Simulation summary

- wolframite indium orthotantalate [P2/c]: Boltzmann equation in r²SCAN share of the lattice thermal conductivity that is tunnelling between modes at 300 K by the Boltzmann equation in r2SCAN 2.60 %, ratio of the best direction's lattice thermal conductivity to the worst's at 300 K by the Boltzmann equation in r2SCAN 1.68, lattice thermal conductivity in its worst direction at 300 K by the Boltzmann equation in r2SCAN 9.54 W/(m K), mean width of the phonons, as a share of their frequency, in r2SCAN at 300 K 1.4 %, mean lattice thermal conductivity at 300 K by the Boltzmann equation in r2SCAN 12.76 W/(m K)
- IMgSbSe₂ [P2₁/m]: HSE06+D3 theoretical least direct gap 1.69 eV, density 5.09 g/cm³